Calculated properties

elementary step CH2CHCO* + * → CHCHCO* + H* on Rh(111) by RPBE//rev-vdW-DF2 → forward barrier Ea,fwd, referenced to the adsorbed reactant 0.66 eV
amorphous In-Zn-O with In:Zn = 1:5, Zn atom (bonded to 4 O; 2.45 Å from the defect) at interstitial H (charge +1; as a hydroxyl; nearest metals Zn at 2.4 Å, Zn at 2.4 Å, Zn at 2.4 Å, Zn at 2.5 Å and Zn at 2.5 Å) by r2SCAN (remark: such values missed their lab check; a learned potential made the glass) → ⁶⁷Zn NMR quadrupolar coupling parameter C_Q 7.7 MHz, asymmetry parameter η of the electric field gradient tensor 0.55
the aqueous cleavage of the Y-O bond of Y(OH)F(H2O)-OY(OH)2(H2O) (a cluster model of Y2O3) by H3PO4, 3 further explicit waters, etchant at 1 mol/L, an alternative to the lowest path found, a path on which the metal first binds the new group by LC-ωPBE-D3(BJ)/SMD//B3LYP-D4 (remark: this method missed its lab check; rough, as a constrained structure stands in for a saddle; the metal has fewer neighbors than in many solids, so may react far more easily than its film; the metal may hold too few waters; ωB97M-V's barriers on metals are below measured ones; forms with a further bridge, which can be much lower, were left out) → activation free energy at 25 °C (largest rise from the reactants or any earlier minimum) 31.4 kJ mol⁻¹
perovskite BaTiO3 with 2 Nb substituting for Ti and 1 Ba vacancy per 8 formula units, T = 0 K, single domain, strain fixed at the zero-stress geometry, most favorable configuration found, SG Cm, pseudocubic a ≤ b ≤ c by LDA (remark: the same calculation in r2SCAN+rVV10 missed its lab check; the cell is polar, so this may be a frozen ferroelectric's response) → c-axis large-signal dielectric constant κ for a ±1 MV/cm field swing 78.9, induced polarization P_ind at E = 1 MV/cm (along c, stiffer polarity) 5.91 μC/cm², stored energy density at 1 MV/cm along c (stiffer field polarity) 2.75 J/cm³, electric polarisation induced by a 1 MV/cm field in the more polarisable sense of the c axis 7.88 μC/cm², energy stored per unit volume at 1 MV/cm with the field along c in the more easily polarised sense 3.93 J/cm³
elementary step SiCl2N(CH3)2* + * → N(CH3)2* + SiCl2* on Si-terminated Mo3Si(110) by r2SCAN+rVV10//rev-vdW-DF2 (remark: the same calculation in rev-vdW-DF2 missed its lab check) → forward barrier Ea,fwd, referenced to the adsorbed reactant 0.66 eV
the reaction PH2* → PH* + H* on Ru/Si-terminated CsCl-type RuSi(110) by harmonic transition-state theory on r2SCAN+rVV10//rev-vdW-DF2 (remark: the same calculation in rev-vdW-DF2 missed its lab check on barriers) → log10(k1/s⁻¹), forward step, T = 200 °C 6.1, log10(k1/s⁻¹), forward step, T = 300 °C 7.3, log10(k1/s⁻¹), forward step, T = 400 °C 8.2, log10 of the site-normalized backward rate constant in s⁻¹ at unit coverages, 300 °C 8.6
ClF4 + F⁻ channel of DEA to gaseous ClF5 by PBE0-D3(BJ)//ωB97X-D3(BJ) (remark: not checked against measurements) → thermodynamic threshold energy at 0 K -1.60 eV
cassiterite (SnO2), substitutional Cu impurity at the Sn site by r2SCAN → net atomic charge of Cu from Bader analysis, defect charge state +1 1.57 e, net atomic charge of Cu from Bader analysis, defect charge state 0 1.56 e, net atomic charge of Cu from Bader analysis, defect charge state -1 1.54 e
Si-doped InGaZnO4 (R3m, 25% of Ga sites substituted, 3.1×10²¹ cm⁻³), Ga and Zn on separate crystal planes, periodically arranged neutral dopants, cell fixed to the undoped r2SCAN one, spin-orbit interaction omitted by TASK on r2SCAN geometries (remark: not checked against measurements) → Fermi level relative to the conduction band minimum of the undoped host at the same electron concentration with a jellium background 1.933 eV
the aqueous equilibrium [CeF4(H2O)4] + F⁻ ⇌ [CeF5(H2O)2]⁻ + 2 H2O by PBE0-D3(BJ)/SMD//B3LYP-D4 with 12 explicit outer waters (remark: the same calculation in ωB97M-V/SMD missed its lab check; the method's mean absolute error on like measurements is 2.2 log units) → binding constant expressed as log10 K at 25 °C 3.7
hafnon (HfSiO4), substitutional P impurity at the Si site, μ_tot(q = -4) = 1 μB, μ_tot(q = -5) = 0 μB by HISS (remark: it has rearranged away from the named sites; one charge is never the lowest (negative U); an unsure charge correction; such values missed their lab check) → optical ionization energy (vertical) for electron detrapping from charge -5 2.97 eV, vertical luminescence energy for valence-band hole capture, initial defect charge -5 5.23 eV
amorphous In-Ga-Zn oxide (In:Ga:Zn = 4:1:1), O atom (neighbours Ga at 1.85 Å (which has 4 O), Zn at 1.97 Å (4 O), Zn at 2.05 Å (4 O), Zn at 2.24 Å (4 O); H at 1.86 Å; 1.87 Å from the defect) at interstitial H (charge 0; as H on metal; nearest metals Zn at 1.8 Å, Zn at 2.3 Å, Zn at 2.3 Å, Ga at 2.3 Å and Ga at 2.5 Å) by r2SCAN (remark: a learned potential made the glass; the structure isn't a minimum in HSE06; this form is never the stable one in HSE06) → s contribution to the local spin moment in the PAW sphere 0.009 electrons, atomic p spin population (PAW sphere) 0.164 electrons
gas-phase reaction HfCp2(OiPr)2 → HfCp2(OH)(OiPr) + propene by ωB97M-V//PBE0-D3(BJ) (remark: not checked against measurements) → ΔH_rxn at 298 K 72.0 kJ mol⁻¹, reaction Gibbs free energy at 298 K and 1 bar 14 kJ mol⁻¹, reaction Gibbs free energy at 500 K and 1 bar -27 kJ mol⁻¹, reaction Gibbs free energy at 700 K and 1 bar -70 kJ mol⁻¹
amorphous 3:1:2 indium-gallium-zinc oxide, Zn atom (bonded to 4 O; 3.36 Å from the defect) at an O vacancy holding one H (charge +1; as H on metal; the missing O was bonded to 3 In; nearest metals In at 2.1 Å, In at 2.2 Å, In at 2.6 Å, Zn at 3.3 Å and Zn at 3.5 Å) by LAK on r2SCAN geometries (remark: such values missed their lab check; a learned potential made the glass) → ⁶⁷Zn NMR quadrupolar coupling parameter C_Q 25.4 MHz
the gas-phase reaction Ti(NMe2)3(acac) → Ti(NMe2)2(acac) + NMe2, acac: acetylacetonato by r2SCAN-D4//PBE0-D3(BJ) (remark: not checked against measurements) → enthalpy of bond dissociation at 298 K 216.1 kJ mol⁻¹
near-interface regular oxygen atom, a-Al2O3 on a-In3GaZn2O8, 0.4 Å into the amorphous Al2O3 from interface 2, total charge +1, reaction: O-H → H on another O, sought towards the channel's middle by r2SCAN (remark: one path at one site in one model; only H's modes are counted; not checked against measurements) → ZPE correction to Ea,fwd with ordinary hydrogen (protium) -0.157 eV, zero-point correction to the forward migration or reaction barrier for ²H -0.111 eV, ZPE correction to the reverse activation energy (H) -0.154 eV, ZPE correction to the reverse activation energy (D) -0.109 eV, ΔE_ZPE (reaction, H) -0.002 eV, zero-point vibrational energy (ZPVE) correction to the energy of reaction, deuterium case -0.001 eV
decomposition of chemisorbed or physisorbed CH3NHCH2CH2N(CH3)CH3 to surface-bound CH3N(CH3)CH2CH2NCH3 and H on Ni/Si-terminated NiSi(111) by rev-vdW-DF2 → length of the breaking N-H bond in the transition state 1.49 Å, magnitude of the TS imaginary frequency with the slab atoms held fixed 1154 cm⁻¹, q_ads(TS), net Bader charge -0.58 e, zero-point vibrational energy correction to the forward reaction barrier -0.23 eV
gaseous Co(OMe)⁻, anion of: methoxocobalt by ωB97M-V//ωB97X-D3(BJ) → ground-state multiplicity 4
F-on-O substitutional defect at the 180° ferroelectric domain wall parallel to (11-20) in R3c LiNbO3, Y-wall, charge state +1, defect site (0.25, 0.625, 0.875) in rhombohedral coordinates of the non-polar reference structure, 82 Å² wall area per defect by LDA on r2SCAN+rVV10 geometries (remark: not checked against measurements) → energy barrier for moving the defect-free domain wall over the same wall area 0.141 eV
[1-210](10-14) STGB of hcp Ti by PBEsol (remark: the same calculation in r2SCAN missed its lab check; may depend on the cell's size) → σGB (grain boundary energy) 0.736 J/m2
180°-twisted (antiparallel) PtS2 bilayer whose stacking slides from AbC AcB to AbC BaC, compressive normal stress of 1 GPa across the layers, letters run bottom to top, capital letters denote anions by optB86b-vdW (remark: not checked against measurements; sensitive to the choice of valence shells) → sliding barrier ΔE 33.91 meV per unit cell, activation energy per unit area for layer sliding 3.118 meV Å⁻², critical shear stress for interlayer sliding 770 MPa
H2S on the GaN(10-10) surface, terminated by F on the outermost Ga and H on the outermost N, one per atom, non-dissociative adsorption, θ = 1.01 nm⁻² by RPBE-D3//r2SCAN+rVV10 (remark: not checked against measurements) → binding energy to the surface (negative if bound) -0.48 eV
reaction Mg(CF3)2(g) + e⁻ → Mg(CF3)(g) + CF3⁻(g) by PBE0-D3(BJ)//ωB97X-D3(BJ) (remark: not checked against measurements) → thermodynamic threshold energy at 0 K 1.03 eV
aluminum–chlorine neutral-atom pair in isolation, spin-polarized (unrestricted), lowest state found by scalar-relativistic r2SCAN → net number of unpaired electrons at 0.125 Å 0.00, net number of unpaired electrons at 0.15 Å 0.00, net number of unpaired electrons at 0.2 Å 0.00, net number of unpaired electrons at 0.25 Å 0.00, net number of unpaired electrons at 0.3 Å 2, net number of unpaired electrons at 0.35 Å 2
gas-phase dissociative electron attachment e⁻ + GeCl3(Me-amd) → GeCl2(Me-amd) + Cl⁻, Me-amd: N,N'-dimethylacetamidinato by r2SCAN-D4//ωB97X-D3(BJ) (remark: not checked against measurements) → thermodynamic threshold energy at 0 K 0.09 eV
gaseous NbO(NH2)2, name: diamidooxoniobium by binary-encounter-Bethe (BEB) theory on Hartree-Fock orbitals with an ωB97M-V threshold (remark: not checked against measurements; Hartree-Fock's electronic state may differ from DFT's) → maximum total ionisation cross section by electron impact 10.9 Å², position of the maximum in the electron ionisation cross-section 81 eV
gas-phase reaction Ti(C5Me5)(OtBu)3 → Ti(C5Me5)(OtBu)2 + OtBu by a collision-limit estimate on r2SCAN-D4//PBE0-D3(BJ) (remark: not checked against measurements) → upper-bound log10 k(p→∞) at 200 °C, with k in s⁻¹ -19.1, upper-bound log10 k(p→∞) at 300 °C, with k in s⁻¹ -12.1, upper-bound log10 k(p→∞) at 400 °C, with k in s⁻¹ -7.2
CO on clean Ta-terminated θ-TaN(0001), non-dissociative adsorption, θ = 1.12 nm⁻² by r2SCAN+rVV10 (remark: this method missed its lab check; a lower site may have been missed; the surface is metastable, as it has a lower form) → binding energy to the surface (negative if bound) -3.28 eV
one Mn atom on free-standing monolayer 1T-TiS2 with two S vacancies, one in each face and as close as they can be, at the transition state for passing through by r2SCAN+rVV10 → sheet deformation energy 1.94 eV
gas-phase dissociative ionization e⁻ + Ge(OH)(acac) → Ge(OH)⁺ + acac + 2 e⁻, acac: acetylacetonato by PBE0-D3(BJ)//ωB97X-D3(BJ) (remark: not checked against measurements) → thermodynamic threshold energy at 0 K 10.91 eV
adsorbate-free β-Si3N4(0001), surface N atom (bonded to Si, and to W of the adsorbate; 0.1 Å below the adsorbate-free surface's top heavy atom) beside reacted WF6 (split into F4W (on N and Si) and 2 × F (on Si)), surface coverage 0.67 nm⁻² by r2SCAN ΔSCF on r2SCAN+rVV10 geometries (remark: its lab check passed, but had no case like this; the surface is metastable, as it has a lower form; other products may be lower) → initial-state part of BE(N 1s) − BE(substrate N 1s) 2.08 eV
Cl/Ge(001)-(2×1), reaction SiH4(g) + Cl* → H* + SiH3Cl(g) (exchange with a surface group; the two bonds swap partners) at a surface Sn atom next to Ge, periodic surface cell, 2.56 nm² by ωB97M-V//r2SCAN+rVV10 with a CCSD(T) cluster correction (remark: not checked against measurements) → activation barrier relative to the adsorbed state 1.49 eV, relative energy of the transition state (zero = separated reactants) 1.27 eV, ΔE‡_rev (adsorbed products) 1.62 eV, effective energy barrier including the desorption step (largest climb from any state to any later state) 1.49 eV